crystal, system, method, remark, "surface excess stress per side of the slab, parallel to the 5.36 Å cell axis (negative if compressive) [N/m]", half the slab's total excess 2D stress perpendicular to the 5.36 Å lattice vector (tensile positive) [N/m], magnitude of the excess shear stress per face along the 5.36 Å cell edge [N/m]
free-standing (100) slab of tetragonal (P42/nmc) ZrO₂ with 8 cation layers, "hkl for a 3.6 × 3.6 × 5.2 Å cell, ε_biax = +3%, bare", r2SCAN+rVV10, "not checked against measurements; the film left that phase as it relaxed, and what it became depends on the search", -5.95, 8.61, 0.04